LiMoS2 [P-1], neutral S-on-Li antisite (site 2 of 2), 32-atom cell, from the pure elements | r²SCAN+rVV10 | formation enthalpy: 3.6 eV
tetragonal Ru₃GeSi₂ [#123], neutral Ru-on-Si antisite (Ru_Si), 24-atom cell, from the pure elements | optB86b-vdW (remark: doubtful: it includes the strain energy of another functional's geometry) | formation enthalpy: 2.7 eV
orthorhombic Mo₁₁W [#71], neutral Mo vacancy defect (Vac_Mo) (site 2 of 5), 24-atom cell, W-rich | mBEEF (remark: doubtful: it includes the strain energy of another functional's geometry) | formation enthalpy: 3.5 eV
LaRuIn [P31m], neutral Ru vacancy (next to 3 In and 6 La), 27-atom cell, from the pure elements | r²SCAN+SOC | formation enthalpy: -0.2 eV